{"formula": "Si-N bond breaking in silicon nitride (modeled by the cluster Si(OH)F₂-NHSiH₃) by an aqueous etchant of HF plus HCl", "case": "3 extra explicit H2O, [preassociated etchant] = 1 M, associative mechanism", "xc": "r²SCAN-D4/SMD//B3LYP-D4", "remark": "this method missed its lab check", "Gibbs free energy of the reactant complex relative to the separated reactants at 25 °C [kJ/mol]": 15.7, "G(TS1) − G(separated reactants) for Si–F bond formation with H transfer at 25 °C [kJ/mol]": 41.0, "G(adduct intermediate) − G(separated reactants) at 25 °C [kJ/mol]": -23.0, "ΔG of the product complex vs. separated reactants (25 °C) [kJ/mol]": -52.6}